Task: estimate the r²SCAN result for Sn(PO4)F in Pnma.
Answer: electrons per atom (filled shells, Sn 5s) 0.6, band centre from the valence band top (filled shells, Sn 5s) -8.23 eV, electrons per atom (filled shells, Sn 5p) 0.9, band centre from the valence band top (filled shells, Sn 5p) -5.50 eV, electrons per atom (filled shells, P 3p) 1.0 and band centre from the valence band top (filled shells, P 3p) -4.93 eV